| Formula | Space group | System | Theory | Remark | Result | experiment |
|---|---|---|---|---|---|---|
| Mg2HfGeO6 | R3 | - | PBE0@PBE | - | calculated band gap Eg 6.5 eV | - |
| ordered Zr0.5Ti0.5Si | Pmn2_1 | - | GGA-PBE | - | near-Fermi-level density of states (DOS, window half-width ≈ 0.2 eV) 0.308 states/eV per atom | - |
| TaTiLaO6 | P312 | - | GGA-PBE | - | formation energy per atom -3.2 eV atom⁻¹ | - |
| Li8ZrO6 | R-3 | - | SevenNet-l3i5+D3(BJ) (machine-learned potential) | - | atomic volume 9 A^3/atom | - |
| AlSc5N6 | C2/m | uniaxial strain ε = +0.75% along [100] | PET-OMAD-S+D3(BJ) (machine-learned potential) | - | atomic volume 10 A^3/atom | - |
| ordered CdTe0.5Se0.5 | P-4m2 | under biaxial strain of -4.5% in the (001) plane | GGA-PBE | - | atomic volume 31 A^3/atom | - |
| cubic ZrSrO3 | - | - | SCAN | - | shear modulus (VRH average) 97.90 GPa; VRH Young's modulus 246.0 GPa; single-crystal elastic constant C11 348.4 GPa; single-crystal elastic constant C12 78.43 GPa; single-crystal elastic constant C44 78.79 GPa | ZrSrO3 (perovskite, Pnma): Young's modulus 170 GPa |
| NbTiPb2O6 | P4/mmm | - | GGA-PBE | - | atomic volume 13 A^3/atom | - |
| ZnMgNF | P-6m2 | - | GGA-PBEsol | without LO-TO splitting | top zone-centre optical mode 431 cm-1 | - |
| Pb2Ir3Se2 | R-3m | - | GGA-PBE | - | near-Fermi-level density of states (DOS, window half-width ≈ 0.2 eV) 0.316 states/eV per atom | - |
| ordered MoS0.25Se1.75 | P3m1 | +1% (0001) biaxial strain, out-of-plane dimension fixed | GGA-PBE | doubtful | average electron effective mass 0.71 m₀ | - |
| Ti2HgCd | Fm-3m | - | MACE-MPA-0 (machine-learned potential) | without LO-TO splitting | top zone-centre optical mode 172 cm-1 | - |
| MoSeTe | P63mc | -1% biaxial strain in the (0001) plane | PBE+D3(BJ) | - | out-of-plane strain ε⊥ for the (0001) orientation 0.428 % | - |
| Al5Nb3 | Pmmm | - | r²SCAN | - | D_calc 5.301 g/cm³; mean distance to the closest neighbouring atom 2.756 Å; length of lattice vector a 3.864 Å; cell length b 4.031 Å; lattice constant c 8.318 Å; average Nb-site bond length (12 nearest neighbors) 2.856 Å | - |
| ordered Hf0.25Zr0.75O2 | Amm2 | -4.5% [001] uniaxial strain, lateral dimensions fixed | GGA-PBE | - | strain energy Es 23.11 meV per atom; uniaxial tensile stress (negative in compression) -15.13 GPa | - |
| ordered Sn0.2Si0.8C | I-4m2 | - | r²SCAN | - | formation energy per atom -0.1 eV atom⁻¹ | - |
| CuAu-ordered Ga0.5Al0.5N | P-4m2 | - | RPBE | - | calculated band gap Eg 3.0 eV | - |
| fcc Co | - | - | GGA-PBEsol | - | length of lattice vector a 3.476 Å; D_calc 9.323 g/cm³; mean distance to the closest neighbouring atom 2.458 Å; shortest Co–neighbor distance in the first coordination shell 2.458 Å; d_max from Co to its first coordination shell 2.458 Å | a = 3.55 Å (fcc, 298 K), density 8.75 g/cm³ (β, fcc, 298 K) |
| HfSiGeO6 | P2 | - | MACE-MPA-0 (machine-learned potential) | - | atomic volume 18 A^3/atom | - |
| Pt6InBi | P4/mmm | +1.5% uniaxial strain along [001] | r²SCAN | - | calculated band gap Eg 0.0 eV | - |
| ordered Zr0.2Ti0.8N | R-3m | - | GGA-PBEsol | - | atomic volume 10 A^3/atom | - |
| HfTe2 | P-3m1 | - | PBE+D3(BJ) | - | single-crystal elastic constant C13 13.94 GPa; single-crystal elastic constant C33 55.42 GPa; single-crystal elastic constant C44 22.38 GPa | - |
| Si3Sb4 | I-43d | - | GGA-PBE | without LO-TO splitting | top zone-centre optical mode 320 cm-1 | - |
| CdZn2S3 | I-4m2 | - | GGA-PBE | - | atomic volume 22 A^3/atom | - |